Computed values

Y3Sc2Sn3 in P6_3/mcm, hexagonal; r2SCAN; occupation n_5p per Sn atom 3.3; occupied Sn 5p band center relative to the Fermi level -2.23 eV
LaAg3Cl6 in R-3, rhombohedral; r2SCAN+rVV10; occupation n_4d per Ag atom 9.9; occupied Ag 4d band center relative to the valence band maximum -1.55 eV; occupation n_5d per La atom 1.6; occupation n_4f per La atom 0.2; occupied La 4f band center relative to the valence band maximum -1.79 eV; occupation n_3p per Cl atom 5.5
Sc3Cu8In in P3m1, trigonal; r2SCAN; occupation n_5p per In atom 2.9; occupied In 5p band center relative to the Fermi level -3.23 eV
ordered Hf0.5Zr0.5Fe in Fm-3m, cubic; r2SCAN; occupation n_5d per Hf atom 3.1; occupied Hf 5d band center relative to the Fermi level -2.16 eV; occupation n_4d per Zr atom 3.2; occupied Zr 4d band center relative to the Fermi level -2.21 eV; occupation n_3d per Fe atom 6.9; occupied Fe 3d band center relative to the Fermi level -1.51 eV
CaGaSn2 in I4/mmm, tetragonal; r2SCAN; occupation n_5p per Sn atom 2.8; occupied Sn 5p band center relative to the Fermi level -2.76 eV
PtInGa in P-62m; r2SCAN; occupation n_5d per Pt atom 9.0; occupied Pt 5d band center relative to the Fermi level -3.96 eV; occupation n_5s per In atom 1.1; occupied In 5s band center relative to the Fermi level -5.91 eV; occupation n_5p per In atom 1.9; occupied In 5p band center relative to the Fermi level -4.48 eV
TlBi2CuS4 in Cmcm, orthorhombic; r2SCAN+rVV10; occupation n_6s per Tl atom 1.9; occupied Tl 6s band center relative to the valence band maximum -4.63 eV; occupation n_6p per Tl atom 0.9; occupation n_6s per Bi atom 2.0; occupied Bi 6s band center relative to the valence band maximum -10.60 eV; occupation n_6p per Bi atom 2.2
C15H8BrCl2FO in Pc, monoclinic; r2SCAN+rVV10; occupation n_2p per C atom 2.7; occupied C 2p band center relative to the valence band maximum -4.88 eV; occupation n_1s per H atom 0.7; occupied H 1s band center relative to the valence band maximum -5.64 eV; occupation n_2p per O atom 4.5; occupied O 2p band center relative to the valence band maximum -3.43 eV
CeGd3S4 in C2/m, monoclinic; r2SCAN; occupation n_3p per S atom 4.5; occupied S 3p band center relative to the Fermi level -5.12 eV
Ba2ReH7 in Fmm2, orthorhombic; r2SCAN; occupation n_5p per Ba atom 6.0; occupied Ba 5p band center relative to the valence band maximum -13.28 eV; occupation n_5d per Re atom 6.5; occupied Re 5d band center relative to the valence band maximum -1.90 eV; occupation n_1s per H atom 1.3; occupied H 1s band center relative to the valence band maximum -3.80 eV
C9H15F3O3 in P63; r2SCAN+rVV10; occupation n_2p per F atom 5.4; occupied F 2p band center relative to the valence band maximum -4.66 eV
CaIrSb2 in P4/nmm; r2SCAN; occupation n_5d per Ir atom 8.2; occupied Ir 5d band center relative to the Fermi level -3.23 eV; occupation n_5s per Sb atom 1.7; occupied Sb 5s band center relative to the Fermi level -9.69 eV; occupation n_5p per Sb atom 3.7; occupied Sb 5p band center relative to the Fermi level -3.40 eV